First-principles data

According to HSE06-D3(BJ)//r²SCAN+rVV10 with a ωB97M-V cluster correction, the etch step H2O2(g) → H2O (near the surface, with no covalent bond to it) + O (on a further Si and a further H), with the surface's Si-H parted (the first reaction of H2O2 near the Si-Si back bond of (*Si)Si(OH)3; once the site has reacted with 2 H2O) on (111)-oriented silicon in which every top surface atom carries one H atom (1.15 nm² cell) (remark: r2SCAN+rVV10 missed its lab check on barriers; another bond may react more easily) has an activation energy from the adsorbed state of 1.42 eV, an energy of the transition state with respect to the infinitely separated reactants of 0.86 eV and a reverse activation barrier of 5.75 eV.
According to r²SCAN+rVV10, the reaction triazole → C2H2N3* + H* (by C-H scission; triazole = 1,2,4-triazole) on bare ruthenium(0001) (1.01 nm² cell) (remark: this method missed its lab check on barriers) has an activation barrier from the adsorbed state of 0.38 eV and an energy of the transition state with respect to the separated reactants of -1.24 eV.
According to HSE06-D3(BJ)//r²SCAN+rVV10, the ligand transfer F* + Al(CH3)3 → CH3* + AlF(CH3)2, which hands CH3 to a top Ga atom (originally bonded to 3 F and 2 O; already with 2 CH3 in place of as many F; already 2.8 Å from its original site) on fluorinated β-Ga2O3(010), with 11.6 F per nm² (1.37 nm² cell) (remark: r2SCAN+rVV10 missed its lab check on barriers; a barrierless path may exist; a higher saddle may lie on the way; a lower path may exist; a surface atom is also pulled from its site; the surface is metastable, as it has a lower form) has an activation energy from the adsorbed state of 0.97 eV, an ETS − E_separated reactants of -0.42 eV and a transition-state energy relative to the adsorbed products of 0.91 eV.
According to rev-vdW-DF2//r²SCAN+rVV10, the reaction CH3* + H* → CH2* + H2(g) (elimination from an adsorbed fragment; the group's H leaves with the other site's H, and its C atom bonds to that site) at an atom of a step's edge and the lower terrace's nearest (Si-CH3 and C-H) on H-covered 4H-SiC(0001̄) with bilayer steps, apart from the reacting sites (2.62 nm² cell) (remark: not checked against measurements) has an activation energy of 4.44 eV and an energy barrier of the reverse surface reaction, from adsorbed products of 2.18 eV.
At the ωB97M-V//r²SCAN+rVV10 level, the reaction N-HfCl3* + N2H4 → N-HfCl2(NHNH2)* + HCl (co-reactant's ligand exchange; following N-H* + HfCl4 → N-HfCl3* + HCl; the grafted Hf is bonded to one N and three NH2 of the surface) on (0001) surface of β-Si₃N₄ covered by 6.0 NH₂ and 6.0 NH per nm² (1.50 nm² cell) (remark: r2SCAN+rVV10 missed its lab check on barriers; a higher saddle may lie on the way) shows an energy barrier measured from an intermediate of 1.43 eV, an ETS − E(separated reactants) of 0.80 eV, a reverse activation barrier with an intermediate as starting state of 1.17 eV and an energetic span of the reaction path, desorption included (largest rise from any state to a later one) of 1.69 eV.
According to HSE06-D3(BJ)//r²SCAN+rVV10, the reaction H* + H* → H2(g) (recombinative desorption) at facing atoms of two dimer rows (Si-H and Ge-H) on Si(001)-(2×1), bare except at the reaction site (2.36 nm² cell) (remark: r2SCAN+rVV10 missed its lab check on barriers; a bare dimer is flat rather than buckled in some state; a spin crossing wasn't calculated; a state with two lone dangling bonds may have a lower, spin-polarized form) has an activation energy of 2.28 eV.
At the HSE06-D3(BJ)//r²SCAN+rVV10 level, the reaction C2H4(g) → C2H4* (addition to dangling bonds; one C atom bonds to each site) at neighbouring atoms of two dimers in one row (bare Ge and bare Ge) on 2×1 reconstruction of the clean Ge(001) surface (2.56 nm² cell) (remark: r2SCAN+rVV10 missed its lab check on barriers) shows an activation energy from the adsorbed state of 0.43 eV, an ETS − E(separated reactants) of -0.30 eV and a barrier for the reverse reaction of 0.85 eV.
According to HSE06-D3(BJ)//r²SCAN+rVV10 with a ωB97M-V cluster correction, the reaction Cl* + H* → HCl(g) (recombinative desorption) at neighbouring atoms of two dimers in one row (Si-Cl and Si-H) on otherwise H-covered Si0.75Ge0.25(001)-2×1 (2.41 nm² cell) (remark: r2SCAN+rVV10 missed its lab check on barriers; a lower path may exist; one random arrangement of the alloy; the saddle may be that of another motion) has an activation energy of 3.26 eV, an energy barrier of the reverse surface reaction, from adsorbed products of 0.05 eV and an energetic span of the reaction path, desorption included (largest rise from any state to a later one) of 3.26 eV.
At the rev-vdW-DF2//r²SCAN+rVV10 level, the reaction OH* + CF3COOH → O2CCF3* + H2O (surface group's replacement) on hydroxylated anatase TiO2(001), with 4.7 terminal OH per nm² (1.28 nm² cell) (remark: not checked against measurements; a higher saddle may lie on the way; the saddle covers only a later part of the step) shows an activation energy from the adsorbed state of 0.23 eV, an ETS − E(separated reactants) of -0.59 eV, an energy barrier of the reverse surface reaction, from adsorbed products of 0.01 eV and an energetic span of the reaction path, desorption included (largest rise from any state to a later one) of 0.88 eV.
At the r²SCAN+rVV10 level, the reaction O-SiMe2(NMe2)* + N2O → O-SiMe(NMe2)(OMe)* + N2 (oxidant's insertion; following O-H* + SiMe2(NMe2)2 → O-SiMe2(NMe2)* + HNMe2; the grafted Si is bonded to one O of the surface) on α-cristobalite SiO₂(101) terminated by 4.9 non-geminal single silanol groups per nm² (1.63 nm² cell) (remark: not checked against measurements) shows an activation energy from the adsorbed state of 2.66 eV, an ETS − E(separated reactants) of 2.37 eV, an energy barrier of the reverse surface reaction, from adsorbed products of 5.44 eV and an energetic span of the reaction path, desorption included (largest rise from any state to a later one) of 2.66 eV.
According to r²SCAN+rVV10, the reaction O-H* + hexyne → O-(hexyne·H)* (hexyne = 3-hexyne) on amorphous Al2O3 with 7.2 OH per nm² (1.11 nm² cell) (remark: this method missed its lab check on barriers; a lower path may exist; includes a surface proton's move; one patch of a glass that a learned potential made; the slab has a lower form) has an activation barrier from the adsorbed state of 1.77 eV.
At the optB88-vdW//r²SCAN+rVV10 level, the reaction Mo(PhEt)2 → C16H19Mo* + H* (by C-H scission; Mo(PhEt)2 = bis(ethylbenzene)molybdenum) at a full inhibitor layer of (dimethylamino)trimethylsilane (bound by SiMe3(NMe2) → SiC5H14N* + ½ H2; 2.0 per nm²) on bare W(110) (1.48 nm² cell) (remark: not checked against measurements; an unconfirmed saddle; other bonds change too; the inhibitors move aside, over an unknown barrier) shows an activation barrier from the adsorbed state of 2.18 eV.
At the RPBE//r²SCAN+rVV10 level, the reaction O-H* + O-SiH(NMe2)2* → (O)2SiH(NMe2)* + HNMe2 (later ligand exchange; following O-H* + SiH(NMe2)3 → O-SiH(NMe2)2* + HNMe2; the grafted Si is bonded to one O of the surface) on non-crystalline InGaZnO₄ with 6.9 surface OH per nm² (1.16 nm² cell) (remark: r2SCAN+rVV10 missed its lab check on barriers; may be largely strain; one patch of a glass that a learned potential made) shows an activation energy of 1.33 eV, an energy barrier of the reverse surface reaction, from adsorbed products of 0.77 eV and an energetic span of the reaction path, desorption included (largest rise from any state to a later one) of 1.43 eV.
According to optB88-vdW//r²SCAN+rVV10, the reaction O-H* + Ru(chd)(CO)3 → O-Ru(CO)3(chd·H)* (Ru(chd)(CO)3 = tricarbonyl(1,3-cyclohexadiene)ruthenium) on O-covered TiN(111) (1 ML O in the sites the next N layer would occupy), 1/3 of the O carrying H (0.93 nm² cell) (remark: r2SCAN+rVV10 missed its lab check on barriers) has an activation barrier from the adsorbed state of 2.12 eV and an energy of the transition state with respect to the separated reactants of 1.16 eV.
According to HSE06-D3(BJ)//r²SCAN+rVV10, the reaction SiMe2(nBu)(NMe2) → SiMe2(nBu)* + NMe2* (SiMe2(nBu)(NMe2) = butyl(dimethylamino)dimethylsilane) on non-crystalline HfO₂ with 6.7 surface OH groups per square nanometer (1.19 nm² cell) (remark: r2SCAN+rVV10 missed its lab check on barriers; a lower path may exist; crowded by its periodic images; one patch of a glass that a learned potential made) has an activation barrier from the adsorbed state of 1.76 eV.
According to rev-vdW-DF2 on r²SCAN+rVV10 geometries, the reaction Hf-O + HF → Hf-F + H-O of one molecule with one Hf-O bond in vitreous Hf₂Si₂O₅N₂ (at the bond with the lowest transition state found) (remark: barely checked against measurements; a learned potential made the glass; probably about 0.2 eV too low, to judge by coupled cluster on molecules; the search is unsure in glasses with a metal; the molecule may have easier ways to react; the attacked bond doesn't fully break) has an activation energy relative to the molecule's lowest-energy state next to the bond of 0.15 eV.
At the optB88-vdW//r²SCAN+rVV10 level, the reaction TiBr4 → TiBr3* + Br* on bare Cu(111) (0.88 nm² cell) (remark: r2SCAN+rVV10 missed its lab check on barriers; a lower path may exist; a structure isn't fully relaxed) shows an activation barrier from the adsorbed state of 0.13 eV and an energy of the transition state with respect to the separated reactants of -1.21 eV.
At the RPBE//r²SCAN+rVV10 level, the reaction O-H* + MoO2Cl2 → O-MoO2Cl* + HCl (first ligand exchange) on hydroxylated monoclinic ZrO₂(001) surface with a bridging OH density of 7.5 nm⁻² (1.07 nm² cell) (remark: r2SCAN+rVV10 missed its lab check on barriers) shows an activation energy from the adsorbed state of 1.32 eV, an ETS − E(separated reactants) of 1.10 eV and a reverse activation barrier with an intermediate as starting state of 1.08 eV.
According to rev-vdW-DF2//r²SCAN+rVV10, the reaction H* + H* → H2(g) (recombinative desorption) at the two atoms of one dimer (Si-H and Si-H) on otherwise clean Si(001)-2×1 with one As atom in the nearest top site of the same kind that isn't bonded to the site (2.36 nm² cell) (remark: r2SCAN+rVV10 missed its lab check on barriers) has an activation energy of 2.41 eV and an energy barrier of the reverse surface reaction, from adsorbed products of 0.61 eV.
According to r²SCAN+rVV10, the reaction Si-Si + HF → Si-F + H-Si of one molecule with one Si-Si bond in amorphous hydrogenated silicon with 10 at.% hydrogen content (simulated as H₁₂Si₁₀₈) (at one 2.37 Å bond picked as typical, with the attacked Si bonded to 4 Si, and the leaving Si to 4 Si at angles of 90°, 96° and 116° to the bond) (remark: barely checked against measurements; a learned potential made the glass; probably about 0.2 eV too low, to judge by coupled cluster on molecules; the highest of 2 saddles) has an activation energy relative to the molecule's lowest-energy state next to the bond of 0.35 eV.
At the rev-vdW-DF2//r²SCAN+rVV10 level, the ligand transfer F* + Hacac → acac* + HF, which hands acac to the added Al atom (originally bonded to 5 F) on alpha-AlF₃ (011̄2) slab with one surplus AlF₃ formula unit on the surface (1.92 nm² cell) (remark: r2SCAN+rVV10 missed its lab check on barriers; a higher saddle may lie on the way; a lower path may exist; the barrier may be largely the molecule's release from another site; the saddle may be that of another motion) shows an activation energy from the adsorbed state of 1.63 eV, an ETS − E_separated reactants of -0.38 eV, a transition-state energy relative to the adsorbed products of 0.88 eV and an effective barrier including desorption, defined as the largest rise from any state to a later state of 1.63 eV.
According to r²SCAN+rVV10, the reaction MoO2Br2 → MoO2Br* + Br* on bare cobalt(0001) (0.84 nm² cell) (remark: this method missed its lab check on barriers; the adsorbed molecule has a nearly broken bond) has an activation barrier from the adsorbed state of 0.07 eV.
At the HSE06-D3(BJ)//r²SCAN+rVV10 level, the reaction C5H13O2Si* + H2 → C5H14O2Si + H* at a full inhibitor layer of trimethoxy(propyl)silane (bound by Si(nPr)(OMe)3 + H* → SiC5H13O2* + CH4O; 1.6 per nm²) on non-crystalline Ta₂O₅ with 4.7 surface OH groups per square nanometer (1.27 nm² cell) (remark: r2SCAN+rVV10 missed its lab check on layers' densities and losses; one patch of a glass that a learned potential made; the slab has a lower form) shows an activation barrier from the adsorbed state of 2.38 eV, an energy of the transition state with respect to the separated reactants of 2.27 eV, a reaction energy with the products still adsorbed, referenced to the separated reactants of 1.27 eV, an energy of the separated products relative to the separated reactants of 2.64 eV and a product desorption energy of 1.37 eV.
According to r²SCAN+rVV10, the etch step HCl(g) → Cl (on 1 Ir) + H (on 1 O) (HCl splitting its H-Cl bond, starting over Ir and O) on Ir(111), with a quarter layer of O in fcc hollows (2×2) (1.02 nm² cell) (remark: not checked against measurements; no saddle was found) has an activation barrier relative to the initial state of 0.00 eV.